Calculated properties

rutile-based superlattice of TiO2 and GeO2 layered parallel to the (100) plane, 7/1 cation-layer stacking, stress-free by HSE06 on r2SCAN+rVV10 geometries (remark: not checked against measurements) -> formation energy from 0.875 rutile TiO2 and 0.125 rutile GeO2 8.1 meV per formula unit